DFT results

At the optB86b-vdW level, a bilayer of SnSSe (S-Sn-Se from the bottom) on GaSe sliding from AbbA BcA to AbbA CaB stacking (sites lettered from the bottom, anions in capitals, strained to a common lattice) (remark: not checked against measurements; sensitive to the choice of valence shells) shows an interlayer binding energy (in AbbA BcA stacking) of 19.66 meV/Å², a sliding barrier (out of AbbA BcA stacking) of 21.95 meV per unit cell, a sliding barrier per area (out of AbbA BcA stacking) of 1.791 meV/Å², a sliding barrier (out of AbbA CaB stacking) of 12.79 meV per unit cell and a peak interlayer shear stress (out of AbbA BcA stacking) of 376 MPa.
According to optB86b-vdW, a stack of α-In2Se3-type In2S3 (fourfold side down), α-In2Se3-type In2S3 (fourfold side up) and α-In2Se3-type In2S3 (fourfold side up) (bottom to top) in AbBcA BaCcB CbAaC stacking (sites lettered from the bottom, anions in capitals) (remark: not checked against measurements; rough, as the gap is nearly or fully closed; this method probably binds layers somewhat too strongly) has an interlayer binding energy (per interface) of 19.70 meV/Å².
According to LDA, a bilayer of H-MoSeTe (Te-Mo-Se from the bottom) on H-MoSeTe (Se-Mo-Te from the bottom) sliding from AbA BaB to AbA CbC stacking (sites lettered from the bottom, anions in capitals) (remark: not checked against measurements; the LDA lacks long-range dispersion) has an interlayer binding energy (in AbA BaB stacking) of 15.16 meV/Å².
At the rev-vdW-DF2 level, a ZrSSe/PtSe2 van der Waals bilayer sliding from AbC AbC to AbC BcA stacking, upper ZrSSe layer with Se facing PtSe2, S facing vacuum and Zr in between (sites lettered from the bottom, anions in capitals, strained to a common lattice) (remark: not checked against measurements; sensitive to the choice of valence shells) shows an interlayer binding energy (in AbC AbC stacking) of 21.46 meV/Å², a sliding barrier (out of AbC AbC stacking) of 41.27 meV per unit cell, a sliding barrier per area (out of AbC AbC stacking) of 3.457 meV/Å², a sliding barrier (out of AbC BcA stacking) of 5.80 meV per unit cell and a peak interlayer shear stress (out of AbC AbC stacking) of 699 MPa.
According to r2SCAN+rVV10, 6-layer MoS2 with stacking order AbA-CaC-AbA-BcB-CaC-AbA (sites lettered from the bottom, anions in capitals) (remark: not checked against measurements) has an interlayer binding energy (per interface) of 22.18 meV/Å².
At the LDA level, a parallel-oriented bilayer of GaSe-type AlTe sliding with AbbA BccB as the initial and AbbA CaaC as the final stacking (sites lettered from the bottom, anions in capitals) (remark: not checked against measurements; the LDA lacks long-range dispersion) shows an interlayer binding energy of 8.99 meV/Å².
According to optB86b-vdW, a stack of α-In2Se3 (fourfold side down), α-In2Se3 (fourfold side down) and α-In2Se3 (fourfold side up) (bottom to top) in AbBcA CaAbC BaCcB stacking (sites lettered from the bottom, anions in capitals) (remark: not checked against measurements; rough, as the gap is nearly or fully closed; sensitive to the choice of valence shells) has an interlayer binding energy (per interface) of 19.84 meV/Å².
According to optB86b-vdW, a 6-layer WSe2 slab with layer registry AbA BcB CaC AbA CaC AbA, anions in capitals (sites lettered from the bottom, anions in capitals) (remark: not checked against measurements; sensitive to the choice of valence shells) has an interlayer binding energy (per interface) of 24.85 meV/Å².
According to rev-vdW-DF2, a parallel bilayer of CdI2-type ZnCl2 on GaS sliding from AbbA BcA to AbbA CaB stacking (sites lettered from the bottom, anions in capitals, strained to a common lattice) (remark: not checked against measurements; this method probably binds layers somewhat too strongly) has an interlayer binding energy (in AbbA BcA stacking) of 14.14 meV/Å², a sliding barrier (out of AbbA BcA stacking) of 11.10 meV per unit cell, a sliding barrier per area (out of AbbA BcA stacking) of 0.999 meV/Å² and a sliding barrier (out of AbbA CaB stacking) of 10.60 meV per unit cell.
According to rev-vdW-DF2, an AbA CaC AbA BaB AcA-stacked 5-layer WS2 (sites lettered from the bottom, anions in capitals) (remark: not checked against measurements; this method probably binds layers somewhat too strongly) has an interlayer binding energy (per interface) of 22.62 meV/Å².
According to LDA, a bilayer of GaSe-type Ga2SSe (S-Ga-Ga-Se from the bottom) on GaS sliding from AbbA BccB to AbbA CaaC stacking (sites lettered from the bottom, anions in capitals, strained to a common lattice) (remark: not checked against measurements; the LDA lacks long-range dispersion) has an interlayer binding energy (in AbbA BccB stacking) of 8.60 meV/Å².
According to optB86b-vdW, 3-layer H-MoTe2 with AbA BaB AbA stacking (sites lettered from the bottom, anions in capitals) (remark: not checked against measurements; sensitive to the choice of valence shells) has an interlayer binding energy (per interface) of 26.09 meV/Å².